Task: estimate the RPBE//rev-vdW-DF2 result for the reaction SiH3CH3* → CH3* + SiH3* on Si-terminated C54-TiSi2(111) precovered with 10.3 CH3 per nm² (1.36 nm² cell) (remark: the layer has a lower arrangement that the search missed; the surface itself rearranges; counts from the reactant's rearranged layer; may include a further rebuilding of the surface; the barrier may be too low, as DFT didn't follow the whole path).
Answer: ETS relative to the gas-phase reactant 3.50 eV

Q: What does r2SCAN+rVV10 give for a free-standing (111) film of 6 cation layers cut from polar orthorhombic (Pca21) Hf0.5Zr0.5O2 (polar axis c, Hf and Zr in alternate planes, with 1 × (OH⁻ added on the positive face and H⁺ added on the negative face), doped with 1 Sr for Hf and 1 O vacancy per 45 Å² cell, dopants in the outermost cation layer at the polarization's negative face) (remark: not checked against measurements; includes a lasting rearrangement of the host)?
A: The mean change on doping in the bond vectors of cation layer 1, counted from the polarization's positive face is 0.00 Å, the mean change on doping in the bond vectors of cation layer 2, counted from the polarization's positive face is 0.00 Å, the mean change on doping in the bond vectors of cation layer 3, counted from the polarization's positive face is 0.01 Å, the mean change on doping in the bond vectors of cation layer 4, counted from the polarization's positive face is 0.03 Å, the mean change on doping in the bond vectors of cation layer 5, counted from the polarization's positive face is 0.12 Å and the mean change on doping in the bond vectors of cation layer 6, counted from the polarization's positive face is 0.69 Å.